Calculated properties

At the ωB97M-V//ωB97X-D3(BJ) level, the gas-phase dissociation GeEt3Cl → GeEt3 + Cl (remark: not checked against measurements) shows a bond dissociation energy at 0 K of 4.55 eV.

At the r²SCAN-D4//ωB97X-D3(BJ) level, the gas-phase dissociation MoO2(acac) → MoO(acac) + O (acac: acetylacetonato) (remark: not checked against measurements; a ground state's spin is unsure) shows a bond dissociation energy at 0 K of 6.69 eV.

At the PBE0-D3(BJ)//ωB97X-D3(BJ) level, the vapor-phase elimination of atomic F from MoHF5 to give MoHF4 (remark: not checked against measurements) shows a bond dissociation energy at 0 K of 3.34 eV.

At the CCSD(T)//ωB97X-D3(BJ) level, the dissociation of gaseous HfCl(OH)3 into HfCl(OH)2 and OH (remark: not checked against measurements) shows a bond dissociation energy at 0 K of 5.71 eV.

At the ωB97M-V//ωB97X-D3(BJ) level, the vapor-phase elimination of atomic O from RuO(OH) to give Ru(OH) (remark: not checked against measurements; unsure, as CCSD(T) disagrees; a ground state's spin is unsure) shows a bond dissociation energy at 0 K of 5.08 eV.

According to r²SCAN-D4//ωB97X-D3(BJ), the vapor-phase elimination of atomic H from AlHFCl to give AlFCl (remark: not checked against measurements) has a bond dissociation energy at 0 K of 3.42 eV.

According to B2GP-PLYP-D3(BJ)//ωB97X-D3(BJ), the gas-phase dissociation OMCTS → C8H23O4Si4 (SMILES [CH2][Si]1(C)O[Si](C)(C)O[Si](C)(C)O[Si](C)(C)O1) + H (parent molecule: octamethylcyclotetrasiloxane) (remark: not checked against measurements) has a bond dissociation energy at 0 K of 4.25 eV.

According to B2GP-PLYP-D3(BJ)//ωB97X-D3(BJ), the vapor-phase elimination of atomic F from BH2F to give BH2 (remark: not checked against measurements) has a bond dissociation energy at 0 K of 7.21 eV.

At the ωB97M-V//ωB97X-D3(BJ) level, the gas-phase dissociation Co(allyl)(CO)3 → Co(CO)3 + allyl (remark: not checked against measurements; the double hybrid and the other functionals disagree) shows a bond dissociation energy at 0 K of 2.11 eV.

According to B2GP-PLYP-D3(BJ)//ωB97X-D3(BJ), the gas-phase dissociation SiCl3(OSiMe3) → SiCl3 + OSiMe3 (remark: not checked against measurements) has a bond dissociation energy at 0 K of 5.94 eV.

At the B2GP-PLYP-D3(BJ)//ωB97X-D3(BJ) level, the gas-phase dissociation GeMe(NH2)3 → Ge(NH2)3 + CH3 (remark: not checked against measurements) shows a bond dissociation energy at 0 K of 3.30 eV.

At the r²SCAN-D4//ωB97X-D3(BJ) level, the vapor-phase elimination of atomic Cl from SnClI to give SnI (remark: not checked against measurements) shows a bond dissociation energy at 0 K of 3.86 eV.

According to r²SCAN-D4//ωB97X-D3(BJ), the gas-phase dissociation AuMe(C2H4) → AuMe + C2H4 (remark: not checked against measurements) has a bond dissociation energy at 0 K of 1.30 eV.

At the B2GP-PLYP-D3(BJ)//ωB97X-D3(BJ) level, the vapor-phase elimination of atomic F from ZrHF3 to give ZrHF2 (remark: not checked against measurements) shows a bond dissociation energy at 0 K of 6.83 eV.

At the B2GP-PLYP-D3(BJ)//ωB97X-D3(BJ) level, the vapor-phase elimination of atomic H from B2(OH)4 to give HOB(OH)B(O)OH (parent molecule: tetrahydroxydiboron) (remark: not checked against measurements) shows a bond dissociation energy at 0 K of 4.57 eV.

At the ωB97M-V//ωB97X-D3(BJ) level, the reaction PN(g) → P(g) + N(g) (parent molecule: phosphorus mononitride) (remark: not checked against measurements) shows a bond dissociation energy at 0 K of 6.28 eV.